Calculated properties

crystal; symmetry; system; method; remark; result
ZrTiO4; C2/m; F substituting for O (site 1 of 4), 1 in 24; LAK; doubtful: the moment doesn't fit the electron count, so bands are partly filled on this k-mesh; "total spin moment per cell 0.589 Bohr magnetons; highest spin magnetic moment among all atomic sites 0.236 Bohr magnetons"
trigonal CdHgSSe; P3m1, trigonal; Sb-on-Se substitution (SbSe), site fraction 1/9; PBE; doubtful; "total spin moment per cell 0.439 Bohr magnetons; highest spin magnetic moment among all atomic sites 0.135 Bohr magnetons"
Sc5In2N7; C2/m; neutral Sc vacancy (site 2 of 3), 42-atom cell; PBE0; doubtful; total spin moment per cell 1 Bohr magnetons
rhombohedral YInScAlO6; R3, rhombohedral; Zn-on-Al substitution (ZnAl), site fraction 1/4; PBEsol; -; "total spin moment per cell 1 Bohr magnetons; highest spin magnetic moment among all atomic sites 0.127 Bohr magnetons"
half-Heusler TiPtSn; F-43m; neutral Ti vacancy, 24-atom cell; PBE; -; "total spin moment per cell 0.006 Bohr magnetons; highest spin magnetic moment among all atomic sites 0.002 Bohr magnetons"
MgC4H4O4; C2; neutral H interstitial, 26-atom cell; r2SCAN; -; "total spin moment per cell 1 Bohr magnetons; highest spin magnetic moment among all atomic sites 0.386 Bohr magnetons"
orthorhombic WO3; Pmmn, orthorhombic; Ta-on-W substitution (TaW), -1% biaxial strain in the (100) plane, 1/8 doping; PBEsol; doubtful: the moment doesn't fit the electron count, so bands are partly filled on this k-mesh; "total spin moment per cell 0.778 Bohr magnetons; highest spin magnetic moment among all atomic sites 0.063 Bohr magnetons"
monoclinic GeSi2N4; P2_1/m, monoclinic; neutral Si monovacancy (VSi) (site 1 of 2), 28-atom host supercell; optB88-vdW; doubtful; total spin moment per cell 4 Bohr magnetons
KAuC2N2; R-3; Sr substituting for K (site 1 of 2), 1 in 6; PBEsol; doubtful: the moment doesn't fit the electron count, so bands are partly filled on this k-mesh; "total spin moment per cell 0.535 Bohr magnetons; highest spin magnetic moment among all atomic sites 0.034 Bohr magnetons"
TiSn2S4Se2; P-3m1; neutral Ti vacancy, 36-atom cell; LDA; doubtful: the moment doesn't fit the electron count, so bands are partly filled on this k-mesh; "total spin moment per cell 1.033 Bohr magnetons; highest spin magnetic moment among all atomic sites 0.193 Bohr magnetons"
ScSbO4; I-4; F substituting for O, 6.25% F; r2SCAN; -; "total spin moment per cell 1 Bohr magnetons; highest spin magnetic moment among all atomic sites 0.221 Bohr magnetons"
monoclinic Cd3SSe2; Cm, monoclinic; neutral Cd monovacancy (VCd) (site 5 of 6), 24-atom host supercell; PBEsol; doubtful: the moment doesn't fit the electron count, so bands are partly filled on this k-mesh; "total spin moment per cell 0.555 Bohr magnetons; highest spin magnetic moment among all atomic sites 0.116 Bohr magnetons"
trigonal InAl2P3; P3m1, trigonal; neutral P monovacancy (VP) (next to 3 Al and 1 In), -2.4% equibiaxial strain in (0001) ∥ cubic {111}, supercell size: 24 atoms; r2SCAN+D3(BJ)-ATM; doubtful; "total spin moment per cell 0.125 Bohr magnetons; highest spin magnetic moment among all atomic sites 0.009 Bohr magnetons"
trigonal Ga3AlAs4; P3m1, trigonal; neutral Ga monovacancy (VGa) (site 1 of 3), 32-atom host supercell; PBE; doubtful; "total spin moment per cell 0.069 Bohr magnetons; highest spin magnetic moment among all atomic sites 0.015 Bohr magnetons"
KO3Br; R3m; neutral Br interstitial, 45-atom cell; vdW-DF-cx; -; "total spin moment per cell 1 Bohr magnetons; highest spin magnetic moment among all atomic sites 0.547 Bohr magnetons"
tetragonal VMoCo2Si2; P-4m2, tetragonal; neutral Co antisite on the vanadium site (Co_V), 24-atom host supercell; WC; -; "total spin moment per cell 2.604 Bohr magnetons; highest spin magnetic moment among all atomic sites 1.780 Bohr magnetons"
monoclinic SnGeSi14; Cm, monoclinic; neutral Si monovacancy (VSi) (site 5 of 10), 32-atom host supercell; r2SCAN; doubtful; "total spin moment per cell 0.195 Bohr magnetons; highest spin magnetic moment among all atomic sites 0.032 Bohr magnetons"
cubic K2TaNbO6; Fm-3m, cubic; Ru-on-Ta substitution (RuTa), site fraction 1/4; r2SCAN+rVV10; -; "total spin moment per cell 3 Bohr magnetons; highest spin magnetic moment among all atomic sites 1.909 Bohr magnetons"
Mo4S5Te3; P3m1; V substituting for Mo (site 4 of 4), 1 in 16; r2SCAN; doubtful: the moment doesn't fit the electron count, so bands are partly filled on this k-mesh; "total spin moment per cell 0.732 Bohr magnetons; highest spin magnetic moment among all atomic sites 0.824 Bohr magnetons"
trigonal WMoSe3Te; P3m1, trigonal; neutral W monovacancy (VW), 24-atom host supercell; rev-vdW-DF2; doubtful; "total spin moment per cell 0.308 Bohr magnetons; highest spin magnetic moment among all atomic sites 0.046 Bohr magnetons"
MgAl2H8; -; neutral Al monovacancy (VAl) in a sheet, 44-atom host supercell; SCAN; -; "total spin moment per cell 3 Bohr magnetons; highest spin magnetic moment among all atomic sites 0.370 Bohr magnetons"
Cd3S2Se; P3m1; As substituting for S (site 2 of 2), 1 in 8; PBEsol; doubtful: the moment doesn't fit the electron count, so bands are partly filled on this k-mesh; "total spin moment per cell 0.553 Bohr magnetons; highest spin magnetic moment among all atomic sites 0.126 Bohr magnetons"
orthorhombic FePI; Pmn2_1, orthorhombic; Se-on-P substitution (SeP), site fraction 1/8; LDA; doubtful: the moment doesn't fit the electron count, so bands are partly filled on this k-mesh; "total spin moment per cell 0.601 Bohr magnetons; highest spin magnetic moment among all atomic sites 0.174 Bohr magnetons"
ScTaO4; I41md; neutral Ta vacancy, 36-atom cell; PBE; doubtful; "total spin moment per cell 4.955 Bohr magnetons; highest spin magnetic moment among all atomic sites 0.839 Bohr magnetons"
monoclinic ZrO2; P21/c; N substituting for O (3-fold site), 1 in 16; PBEsol; -; "total spin moment per cell 1 Bohr magnetons; highest spin magnetic moment among all atomic sites 0.571 Bohr magnetons"
β-Li3PO4; Pmn2_1, orthorhombic; Mn-on-Li substitution (MnLi) (site 1 of 2), 8.33% Mn doping; LDA+U; -; "total spin moment per cell 4.031 Bohr magnetons; highest spin magnetic moment among all atomic sites 4.031 Bohr magnetons"
cubic Sn3PbSe4; Pm-3m, cubic; In-on-Sn substitution (InSn), site fraction 1/12; LDA; doubtful; "total spin moment per cell 0.001 Bohr magnetons; highest spin magnetic moment among all atomic sites 0.000 Bohr magnetons"
wurtzite LiF; P63mc; O substituting for F, 1 in 18; PW91; -; "total spin moment per cell 1 Bohr magnetons; highest spin magnetic moment among all atomic sites 0.852 Bohr magnetons"
monoclinic YSc4In2N7; Cm, monoclinic; neutral Sc monovacancy (VSc) (site 4 of 4), 28-atom host supercell; PBEsol; -; "total spin moment per cell 1.029 Bohr magnetons; highest spin magnetic moment among all atomic sites 0.188 Bohr magnetons"
monoclinic Ge3Si3N8; C2, monoclinic; neutral N monovacancy (VN) (site 4 of 4), 28-atom host supercell; PBE; doubtful: the moment doesn't fit the electron count, so bands are partly filled on this k-mesh; "total spin moment per cell 0.849 Bohr magnetons; highest spin magnetic moment among all atomic sites 0.153 Bohr magnetons"
wurtzite AlN; P6_3mc, hexagonal; neutral N monovacancy (VN), +2.4% biaxial strain in the (0001) plane, 48-atom supercell; PBE+D3(BJ); -; "total spin moment per cell 0.999 Bohr magnetons; highest spin magnetic moment among all atomic sites 0.046 Bohr magnetons"
2H-WSe2; -; neutral Se antisite on the W site (SeW), 24-atom host supercell; LDA; -; "total spin moment per cell 0.000 Bohr magnetons; highest spin magnetic moment among all atomic sites 0.000 Bohr magnetons"